First-principles data

Within PBE0-D3(BJ) on r2SCAN+rVV10 geometries, the reaction P-O + H2S → P-SH + H-O of one molecule with one P-O bond in phosphosilicate glass with one P to eight Si (modelled as Si32P4O74) (at one 1.59 Å bond picked for a low transition state and for a low product, with the attacked P bonded to 4 O, and the leaving O to 1 P and 1 Si at an angle of 136° to the bond) (remark: the glass is a bond-switching model) is found to have a calculated band gap at Γ of the host cell before the molecule is added of 7.93 eV, a calculated supercell band gap at Γ with the unreacted molecule nearby of 5.93 eV and a calculated Γ–Γ gap of the periodic cell in the product configuration of 7.00 eV. Within PBE0-D3(BJ) on r2SCAN+rVV10 geometries, the reaction Si-O + H2 → Si-H + H-O of one molecule with one Si-O bond in Hf2Si2O5N2 (amorphous) (Si bonded to 3 O and 1 N is attacked and O bonded to 1 Si and 2 Hf leaves, its back bonds at 90° and 138° to the one 1.64 Å bond chosen for a low TS) (remark: a learned potential made the glass; the attacked bond doesn't fully break) is found to have a calculated band gap Eg at Γ for the transition structure of 5.00 eV and a calculated Γ–Γ gap of the periodic cell in the product configuration of 5.03 eV.